r²SCAN+rVV10 predicts that cadmium-site indium (In_{Cd}) (site 2 of 2) in monoclinic Be2Cd2Zn3S7 [No. 8] (1 in 6) has a total spin magnetic moment of the cell of 0.999 μB and a maximum local spin moment of 0.241 μB.

r²SCAN+D3(BJ) predicts that a neutral I vacancy (site 2 of 2) in KNa2ScI6 [R3] (30-atom cell) has a total spin magnetic moment of the cell of 1 μB and a maximum local spin moment of 0.620 μB.

r2SCAN predicts that the neutral bismuth vacancy (V_{Bi}) in rhombohedral NaFe2BiO6 [No. 146] (40-atom cell) has a total spin magnetic moment of the cell of 29 μB and a maximum local spin moment of 3.171 μB.

HSE06+D3(BJ) gives molybdenum-site indium (In_{Mo}) (next to 3 S and 3 Se) in triclinic Mo2V2S5Se3 [No. 1] (1 in 4) (remark: doubtful) a total spin magnetic moment of the cell of 4.594 μB.

HSE06 predicts that titanium-site iron (Fe_{Ti}) (site 4 of 7) in rhombohedral HfTi7C4N4 [No. 160] (4.76% Fe) has a total spin magnetic moment of the cell of 4.658 μB and a maximum local spin moment of 3.722 μB.

r²SCAN+D3(BJ) predicts that the neutral oxygen vacancy (V_{O}) (site 3 of 4) in monoclinic MgZrNb2O8 [No. 3] (48-atom cell) has a total spin magnetic moment of the cell of 2 μB and a maximum local spin moment of 0.447 μB.

LDA predicts that phosphorus-site tellurium (Te_{P}) in a sheet of RhPCl2 (1 in 9) (remark: doubtful: the moment doesn't fit the electron count, so bands are partly filled on this k-mesh) has a total spin magnetic moment of the cell of 0.501 μB and a maximum local spin moment of 0.068 μB.

PBEsol gives oxygen-site fluorine (F_{O}) (next to 2 V) in melilite-type K2CoV2O7 (1 in 14) a total spin magnetic moment of the cell of 5 μB and a maximum local spin moment of 2.198 μB.

r²SCAN+D3(BJ) predicts that the neutral sulfur vacancy (V_{S}) (site 3 of 3) in monoclinic Ba6S5Te [No. 12] (36-atom cell) (remark: doubtful: the moment doesn't fit the electron count, so bands are partly filled on this k-mesh) has a total spin magnetic moment of the cell of 0.944 μB and a maximum local spin moment of 0.030 μB.

GAM gives carbon-site antimony (Sb_{C}) in trigonal silver fulminate (AgNCO) (1 in 6) a total spin magnetic moment of the cell of 1 μB and a maximum local spin moment of 0.392 μB.

r²SCAN+D3(BJ) gives the neutral zinc vacancy (V_{Zn}) (site 2 of 3) in rhombohedral ZnO [No. 160] (24-atom cell) a total spin magnetic moment of the cell of 1.918 μB and a maximum local spin moment of 0.385 μB.

PBEsol predicts that yttrium-site titanium (Ti_{Y}) (site 2 of 2) in rhombohedral Gd3YO6 [No. 148] (1 in 4) has a total spin magnetic moment of the cell of 83 μB and a maximum local spin moment of 6.823 μB.